Calculated properties

HfTi4C2N3 (R3m), -0.5% biaxial strain in the (0001) plane by r²SCAN => lattice constant a 3.062 Å, lattice constant c 37.56 Å, density 7.122 g/cm³, mean distance to the nearest neighbour 2.148 Å, shortest distance from Ti to its first shell of neighbours 2.122 Å, longest distance from Ti to its first shell of neighbours 2.186 Å
TiSiN2O (Cc, no. 9) by GGA-PBEsol => lattice constant a 9.570 Å, lattice constant b 5.816 Å, lattice constant c 5.095 Å, density 2.810 g/cm³, mean distance to the nearest neighbour 1.717 Å, β of the conventional cell 90.14 °
CaMgAsI (Pmm2, no. 25) by GGA-PBE => lattice constant a 4.542 Å, lattice constant b 4.788 Å, lattice constant c 6.862 Å, density 2.962 g/cm³, mean distance to the nearest neighbour 2.757 Å
TiPtSe2Te2, two-dimensional structure by r²SCAN => lattice constant a 3.746 Å, lattice constant b 6.268 Å, mean distance to the nearest neighbour 2.574 Å, height between the outermost atoms 3.455 Å, shortest distance from Ti to its first shell of neighbours 2.505 Å, longest distance from Ti to its first shell of neighbours 3.318 Å
ordered W0.25Mo0.75S2 (Pmm2, no. 25), (010) plane strained biaxially by +1.5% by r2SCAN+D3(BJ) => lattice constant a 3.216 Å, lattice constant b 12.27 Å, lattice constant c 5.574 Å, density 5.497 g/cm³, mean distance to the nearest neighbour 2.411 Å, shortest distance from W to its first shell of neighbours 2.406 Å
PtCu2Al (C2/m), -1% uniaxial strain along [100] by GGA-PBE => lattice constant a 9.100 Å, lattice constant b 2.799 Å, lattice constant c 4.398 Å, density 10.70 g/cm³, mean distance to the nearest neighbour 2.597 Å, shortest distance from Al to its first shell of neighbours 2.607 Å
InSn (Cmme) by GGA-PBE => lattice constant a 4.573 Å, lattice constant b 4.631 Å, lattice constant c 10.56 Å, density 6.937 g/cm³, mean distance to the nearest neighbour 3.254 Å, shortest distance from In to its first shell of neighbours 3.254 Å
MnCo2 intermetallic (P-3m1, no. 164), P = 7.5 GPa by DFT-LDA => lattice constant a 2.376 Å, lattice constant c 5.839 Å, density 10.05 g/cm³, mean distance to the nearest neighbour 2.364 Å, shortest distance from Mn to its first shell of neighbours 2.364 Å, longest distance from Mn to its first shell of neighbours 2.376 Å